Calculations on CaMgIn in I4/mmm, No. 139 with mTASK yield a N(E) within ~0.4 eV of EF of 0.516 states/eV per atom.